Simulation summary

formula	symmetry	method	result
Pd8Ge3Si5	Cm	r2SCAN meta-GGA	mean density of states in a window of roughly ±0.4 eV centred on EF 0.251 states/eV per atom
InGaSe2 (indium gallium selenide)	P4/mmm	SevenNet-l3i5 (machine-learned potential)	volume 24 Å³ per atom